Computed values

Pt5Se9Te (space group P3m1), neutral Se vacancy (site 7 of 9), 45-atom cell by GFN1-xTB (tight binding) → density of electronic states g(E) within roughly 0.4 eV on either side of the Fermi level 0.336 states/eV per atom
AgAs2LiRa (space group No. 119), neutral antisite Ag on the Li sublattice (Ag_Li), 25-atom cell by PBEsol (remark: doubtful: the average over energy may be far from the value at the Fermi level itself, and can even change the other way) → density of electronic states g(E) within roughly 0.4 eV on either side of the Fermi level 0.273 states/eV per atom
Sc5Si2Sb (space group Fmmm), Ti substituting for Sc (9-fold site), 1 in 20 by r2SCAN+D3(BJ)-ATM → density of electronic states g(E) within roughly 0.4 eV on either side of the Fermi level 0.825 states/eV per atom, near-EF spin polarization 29.64 %, total magnetization of the cell 10.18 μB, highest spin moment of any atom 1.021 μB
CoIrLa (space group No. 74), Pt at the Co position (Pt_Co), 12.5% Pt by PBEsol → density of electronic states g(E) within roughly 0.4 eV on either side of the Fermi level 1.074 states/eV per atom
Cu2GaTe4Zn (space group No. 121), In at the Zn position (In_Zn), 1 in 4 by r2SCAN → density of electronic states g(E) within roughly 0.4 eV on either side of the Fermi level 0.389 states/eV per atom
Ti (space group No. 191), substitutional Mn atom (Mn_Ti) (11-fold site), 1 in 36 by LDA → density of electronic states g(E) within roughly 0.4 eV on either side of the Fermi level 1.256 states/eV per atom
Ge4Ni2SrY (space group No. 5), La at the Sr position (La_Sr), 1 in 4 by r2SCAN+rVV10 → density of electronic states g(E) within roughly 0.4 eV on either side of the Fermi level 0.387 states/eV per atom
CrNiPdPt (space group No. 22), Co at the Cr position (Co_Cr), 1 in 8 by r2SCAN (remark: doubtful) → density of electronic states g(E) within roughly 0.4 eV on either side of the Fermi level 0.930 states/eV per atom, near-EF spin polarization 4.38 %, total magnetization of the cell 0.656 μB, highest spin moment of any atom 3.128 μB
Mg5Sc4 (space group No. 139) by r2SCAN+rVV10 (remark: doubtful: the average over energy may be far from the value at the Fermi level itself, and can even change the other way) → density of electronic states g(E) within roughly 0.4 eV on either side of the Fermi level 0.909 states/eV per atom
CGe4Sn (space group No. 119) by r2SCAN → density of electronic states g(E) within roughly 0.4 eV on either side of the Fermi level 0.182 states/eV per atom
ordered Mg0.75Cd0.25Te (space group No. 221) by PBEsol → density of electronic states g(E) within roughly 0.4 eV on either side of the Fermi level 0.240 states/eV per atom, Voigt–Reuss–Hill shear modulus 29.37 GPa, Young's modulus (Voigt–Reuss–Hill average) 74.21 GPa, frequency of the highest optical mode at Γ in the computed cell 170.4 1/cm, CdTe–MgTe mixing energy (Fm-3m endmembers as reference) 7.751 meV atom⁻¹, νH 0.263
NbS (space group No. 156), Cd at the Nb position (Cd_Nb), 1 in 18 by r2SCAN → density of electronic states g(E) within roughly 0.4 eV on either side of the Fermi level 0.582 states/eV per atom
TaPtGe (space group Pnma) by r2SCAN → density of electronic states g(E) within roughly 0.4 eV on either side of the Fermi level 0.481 states/eV per atom
Ge2Zr3 (space group No. 127), neutral Zr vacancy (V_Zr) (4-fold site), 30-atom cell by LDA → density of electronic states g(E) within roughly 0.4 eV on either side of the Fermi level 0.685 states/eV per atom
C4HfSi2W (space group No. 8) by r2SCAN → density of electronic states g(E) within roughly 0.4 eV on either side of the Fermi level 0.332 states/eV per atom
AgAl6 (space group No. 139) by HSE06 → density of electronic states g(E) within roughly 0.4 eV on either side of the Fermi level 0.273 states/eV per atom
AlPt4Sc2Si3 (space group No. 115) by PBEsol → density of electronic states g(E) within roughly 0.4 eV on either side of the Fermi level 0.513 states/eV per atom
211 MAX phase AlCTi2, W at the Ti position (W_Ti), 1 in 16 by r2SCAN → density of electronic states g(E) within roughly 0.4 eV on either side of the Fermi level 0.374 states/eV per atom
SnZr4 (space group No. 74), Y at the Zr position (Y_Zr) (11-fold site), 12.5% Y by TM → density of electronic states g(E) within roughly 0.4 eV on either side of the Fermi level 1.141 states/eV per atom
ZnCuAl4O8 (space group F-43m) by TASK → density of electronic states g(E) within roughly 0.4 eV on either side of the Fermi level 0.224 states/eV per atom, near-EF spin polarization -98.79 %, highest spin moment of any atom 0.663 μB
C3Ga2Ti5 (space group No. 166), Zn at the Ga position (Zn_Ga), 1 in 8 by LDA → density of electronic states g(E) within roughly 0.4 eV on either side of the Fermi level 0.397 states/eV per atom
VAu6Cu (space group Pmmm) by HSE06 → density of electronic states g(E) within roughly 0.4 eV on either side of the Fermi level 0.332 states/eV per atom, highest spin moment of any atom 2.610 μB
Au2RhY (space group No. 123), neutral Rh vacancy (V_Rh), 32-atom cell by r2SCAN+SOC → density of electronic states g(E) within roughly 0.4 eV on either side of the Fermi level 0.317 states/eV per atom
NbVP (space group P31m), W substituting for V, 1 in 9 by HSEsol+SOC → density of electronic states g(E) within roughly 0.4 eV on either side of the Fermi level 0.334 states/eV per atom
ordered Sr0.5Ca0.5Si2 (space group No. 119) by LDA → density of electronic states g(E) within roughly 0.4 eV on either side of the Fermi level 0.292 states/eV per atom
Al2C (space group P63/mmc) by HSE06 → density of electronic states g(E) within roughly 0.4 eV on either side of the Fermi level 0.021 states/eV per atom
C6NbRu4Ta3 (space group No. 1) by HSE06 → density of electronic states g(E) within roughly 0.4 eV on either side of the Fermi level 0.269 states/eV per atom, Ru2Ta2C3–Ru2Nb2C3 mixing energy (C2/m endmembers as reference) -0.466 meV atom⁻¹
Fe5Ge3 (space group No. 193), In at the Ge position (In_Ge), 1 in 12 by HSE06 → density of electronic states g(E) within roughly 0.4 eV on either side of the Fermi level 0.267 states/eV per atom, near-EF spin polarization -7.07 %, highest spin moment of any atom 3.268 μB
Al3Cu2Ru (space group No. 123) by optB88-vdW (remark: doubtful) → density of electronic states g(E) within roughly 0.4 eV on either side of the Fermi level 0.224 states/eV per atom
Mg5Zn (space group No. 47), Al at the Zn position (Al_Zn), 1 in 12 by HSE12s → density of electronic states g(E) within roughly 0.4 eV on either side of the Fermi level 0.345 states/eV per atom
In2MnZr6 (space group No. 189), neutral Zr self-interstitial (Zr_i), 27-atom cell by HSE06 → density of electronic states g(E) within roughly 0.4 eV on either side of the Fermi level 0.716 states/eV per atom
AuCa2CuP2 (space group No. 187), neutral P vacancy (V_P) (next to 3 Cu), 24-atom cell by LDA → density of electronic states g(E) within roughly 0.4 eV on either side of the Fermi level 0.323 states/eV per atom